Simulation summary

Li on Hf's site in monoclinic HfO2 (P21/c) (net spin 0 μB at charge -1 and 1 μB at charge -2, in a metastable form at charge -2) was studied in DD-r2SCAN (remark: one charge is never the lowest (negative U); the carrier changes its orbital on the way; one vibration describes it poorly; the host also self-traps holes; such barriers missed their lab check, and real ones can be far lower), where its ΔE<sub>b</sub> for hole capture, q = -2 (classical, from potential energy curves along the configuration coordinate) equals 0.40 eV.